We ran r²SCAN on Re at the (11-21)[1-100] symmetric tilt grain boundary in hcp Ru (substituting for Ru 3.2 Å from the boundary plane, one solute atom per 0.84 nm²) (remark: this method missed its lab check) and found that its segregation energy relative to a substitutional site in bulk Ru (negative = favorable segregation) is -0.03 eV.